DFT results

ZrWSn2S8 [C2/m] | HSE | DOS within ~0.4 eV of EF 0.268 states/eV per atom
IrRhPt10 [I4/mmm], at 3 GPa | r²SCAN | DOS within ~0.4 eV of EF 1.407 states/eV per atom
SrAl2PtPb [Fmm2] | N12 | DOS within ~0.4 eV of EF 0.356 states/eV per atom
CoRu3Sn8 [P422] | HSE | DOS within ~0.4 eV of EF 0.430 states/eV per atom